First-principles data

BaWS4 [I4_1/acd]
functional: DD-RSH-CAM with spin-orbit coupling
calculated smallest vertical gap relative to the band gap Eg, both from DD-RSH-CAM: 0.01 eV

HgCd2F6 [Immm]
functional: DD-RSH-CAM with spin-orbit coupling
calculated smallest vertical gap relative to the band gap Eg, both from DD-RSH-CAM: 0.02 eV

ZnSnP2 [P-4m2]
functional: DD-RSH-CAM with spin-orbit coupling
calculated smallest vertical gap relative to the band gap Eg, both from DD-RSH-CAM: 0.03 eV

InAl4N5 [P21]
functional: DD-RSH-CAM with spin-orbit coupling
calculated smallest vertical gap relative to the band gap Eg, both from DD-RSH-CAM: 0.00 eV

Na2PtO2 [Immm]
functional: DD-RSH-CAM with spin-orbit coupling
calculated smallest vertical gap relative to the band gap Eg, both from DD-RSH-CAM: 0.17 eV

Bi2Mg6O9 [P-3]
functional: DD-RSH-CAM with spin-orbit coupling
calculated smallest vertical gap relative to the band gap Eg, both from DD-RSH-CAM: 0.61 eV

SiNF [P-3m1]
functional: DD-RSH-CAM
calculated smallest vertical gap relative to the band gap Eg, both from DD-RSH-CAM: 0.25 eV

TlScSe2 [R-3m]
functional: DD-RSH-CAM with spin-orbit coupling
calculated smallest vertical gap relative to the band gap Eg, both from DD-RSH-CAM: 1.23 eV